Computed values

Task: estimate the vdW-DF2 result for rhombohedral SrCdO2 (R-3m).
Answer: volume per atom 16.3 Å^3/atom